## RbCrTe₂ in R3m
WC results
largest single-site spin moment (m_max): 3.229 μ_B

## MnSiO3 in R-3, +0.8% biaxial strain in the (0001) plane
OFR2 results
largest single-site spin moment (m_max): 4.422 μ_B